Formula  Symmetry  Theory  Result
Ca2FeTaO6  R3  r2SCAN+U+rVV10  shear modulus 83 GPa; Young's modulus 213 GPa
Ti4B2N3(01-12) surface  P-3m1  r²SCAN  surface energy 2.20 J/m2